{"compound": "ordered Mg0.25Zn0.75Se", "space_group": "P-43m, No. 215", "method": "PBEsol", "effective mass of electrons [m_e]": 0.11}
{"compound": "potassium hexafluorophosphate", "space_group": "R-3, No. 148", "system": "+5.4% shear strain between [0001] and [11-20]", "method": "HSE06", "effective mass of electrons [m_e]": 0.59}
{"compound": "Rb2SrCaAsP", "space_group": "Pm, No. 6", "system": "-1.5% uniaxial strain along [100]", "method": "HSE06", "effective mass of electrons [m_e]": 0.25}
{"compound": "M'-yttrium orthotantalate", "method": "r2SCAN", "effective mass of electrons [m_e]": 1.71}